With PBEsol, we obtain for a slab cut parallel to the (001) plane of In (film thickness ~12 Å) a density of states within about 0.2 eV of the Fermi level of 0.536 states/eV per atom.
With PBE, we obtain for a (100)-oriented HfIrSi2 surface (Pmn21) (d_slab = 4.0 Å) a density of states within about 0.2 eV of the Fermi level of 0.623 states/eV per atom.
Calculations on TaNbRu2 (P4/mmm) with PBEsol yield a density of states within about 0.2 eV of the Fermi level of 0.839 states/eV per atom, a mean Fermi velocity of 4.141 10⁵ m/s, a shear modulus (Hill average) of 88.15 GPa, a Young's modulus (Hill average) of 237.1 GPa, an elastic constant C11 of 426.6 GPa and an elastic constant C12 of 151.7 GPa.
Calculations on a (001)-oriented fcc Ni surface (d_slab = 10.6 Å) with r²SCAN (remark: doubtful) yield a net moment of 0.77 μB per atom.
Calculations on the (110) surface of zinc-blende FeN (F-43m) (5.9 Å film) with r²SCAN (remark: doubtful) yield an electron affinity of 4.95 eV.
With PBEsol+D3, we obtain for a (100)-oriented InGaAlAs3 surface (Imm2) (d_slab = 6.2 Å) an electron affinity of 4.89 eV.
Calculations on Ga substituting for Sn (8-fold site) in Ba5Sn3 (Fmmm) (1 in 12) with r²SCAN yield a density of states within about 0.4 eV of the Fermi level of 0.562 states/eV per atom.
With PBEsol, we obtain for AgAl6 (R-3) a density of states within about 0.2 eV of the Fermi level of 0.360 states/eV per atom.